DFT results

PBEsol on rescaled r2SCAN geometries (VASP) run on SiC (P6₃mc), H interstitial at the (6,2) double Shockley stacking fault on the (0001) plane, 4H polytype, Zhdanov notation read towards the Si face, charge state +1 (remark: not checked against measurements; a relaxation didn't converge; uncertain by about 0.01 eV from the potential step across the fault) finished: ΔE_seg (most stable site in or adjacent to the polar fault vs. the side where the guest is lower in energy, < 0 if bound) = 0.017 eV
PBEsol on rescaled r2SCAN geometries (VASP) run on GaSb (F4̄3m), substitutional Ti on the Ga sublattice at an anti-phase boundary on (110), defect charge of +1 (remark: not checked against measurements) finished: E_seg at the site nearest the fault plane, negative for binding = 0.431 eV, ΔE_seg (most favorable site near the fault, negative = segregation favored) = -0.018 eV